tetragonal PbCaN (P4/nmm, no. 129) by r²SCAN+rVV10 -> energy above competing phases 29 meV/atom, states at Fermi level 0.29 per eV per atom